DFT (r2SCAN) run on SnSi2Ge2 [Cm] finished: d_min(Si–first shell) = 2.385 angstrom, maximum first-shell bond length around silicon = 2.600 angstrom
DFT-PBEsol run on SiO2 [P21] finished: d_min(Si–first shell) = 1.609 angstrom, maximum first-shell bond length around silicon = 1.620 angstrom
DFT (r2SCAN) run on Ge5Si3 [Pm] finished: d_min(Si–first shell) = 2.386 angstrom, maximum first-shell bond length around silicon = 2.418 angstrom